Computed values

formula	symmetry	system	method	remark	result
Zr<sub>5</sub>CdPb<sub>3</sub>	No. 193	r2SCAN structure	HSE06	-	ballistic conductance per area (across the (0001) plane) 0.479 ×10¹⁵ S/m²; ballistic conductance per area (across the (10-10) plane) 0.193 ×10¹⁵ S/m²; ballistic conductance per area (across the (11-20) plane) 0.197 ×10¹⁵ S/m²; ballistic conductance per area (across the (10-11) plane) 0.409 ×10¹⁵ S/m²
hydroxylated m-HfO<sub>2</sub>(-111) with terminal and bridging OH coverages of 2.3 and 2.3 nm⁻²	-	Cl atom (in C3H7Cl2Si; bonded to Si, and to Hf of the surface; one of 2 alike) of the adsorbed product of the step O-H* + Si(nPr)Cl3 → O-Si(nPr)Cl2* + HCl, coverage 0.76 per nm²	HSE06 ΔSCF on r2SCAN+rVV10 geometries	its lab check passed, but had no case like this; the product may have lower forms	core-level Cl 2p3/2 binding energy (from the vacuum level of the adsorbate-free surface, calibrated to one measured line) 204.00 eV
bare Ru(0001)	-	reaction Et* → CH2=CH2* + H* (ligand's decomposition on a metal; following C2H6 → Et* + H), 1.01 nm² cell	transition-state theory on RPBE//r2SCAN+rVV10	-	log10 of the rate constant of crossing the barrier in s⁻¹ (100 °C) 8.9; log10 of the rate constant of crossing the barrier in s⁻¹ (200 °C) 9.7; log10 of the rate constant of crossing the barrier in s⁻¹ (300 °C) 10.2; log10 of the rate constant of crossing the barrier in s⁻¹ (400 °C) 10.6
H atom transfer from adsorbed CH<sub>3</sub>CH<sub>2</sub>CH<sub>2</sub>CH<sub>2</sub> to the Si-terminated NbSi<sub>2</sub>(10-12) surface, leaving CH<sub>3</sub>CH<sub>2</sub>CH<sub>2</sub>CH*	-	-	rev-vdW-DF2	this method missed its lab check; the barrier may be too low, as DFT didn't follow the whole path	activation barrier from the adsorbed reactant 0.89 eV
zinc-blende SiGe	No. 216	Ge vacancy defect, an ordered alloy, charge -3, spin 1/2, about C2v symmetry, nucleus: Ge with 4 Si at 2.41 to 2.46 Å, 4.35 Å from the atom with the most spin, mean of 4 alike	r2SCAN on HSE06 geometries	a lower, rearranged state exists; the state is in doubt; the isotropic part lacks core polarization	isotropic ⁷³Ge hyperfine coupling a -7.08 MHz; axial ⁷³Ge hyperfine coupling b (A∥ = a + 2b) -0.87 MHz
5-cation-layer rutile (P42/mnm) SnO<sub>2</sub>(110) slab in vacuum	-	bare	r2SCAN+rVV10	not checked against measurements	effective coordination number in cation layer 1 (counted from the surface, mean of both faces) 5.35; effective coordination number in cation layer 2 (counted from the surface, mean of both faces) 6.0; effective coordination number in cation layer 3 (counted from the surface, mean of both faces) 6.0
amorphous Ta2O5 with 4.7 OH per nm²	-	tetrakis(tert-butoxo)hafnium adsorbed, 1.27 nm² cell, gas at 10 Pa	transition-state theory on rev-vdW-DF2//r2SCAN+rVV10	not checked against measurements; crowded by its periodic images; one patch of a glass that a learned potential made; the slab has a lower form	log10 of the equilibrium fractional coverage by the intact molecule, ignoring reactions (250 °C) -0.2
gas-phase dissociation Se(iPr) → Se + iPr	-	-	B2GP-PLYP-D3(BJ)//ωB97X-D3(BJ)	not checked against measurements	bond dissociation energy at 0 K 2.50 eV